Simulation summary

Ag3 Li2 O6 Pu1 (C2/m) was studied in r²SCAN, where its rms displacement at 298 K (Li, a) equals 0.120 Å, its rms displacement at 298 K (Li, b) equals 0.119 Å, its rms displacement at 298 K (Li, c) equals 0.153 Å, its rms displacement at 298 K (Ag, a) equals 0.123 Å, its rms displacement at 298 K (Ag, b) equals 0.121 Å and its rms displacement at 298 K (Ag, c) equals 0.101 Å.